Calculated properties

Compound & Functional & Remark & Surface reaction energy ΔE, each adsorbate in its own cell [eV] \\
\hline
surface dissociation step RuH(PF₃)* + * → Ru(PF₃)* + H* on Al/Ru-terminated RuAl(110) & rev-vdW-DF2 & this method puts whole depositions too far uphill; a ligand is bound by another atom than usual & 0.29 \\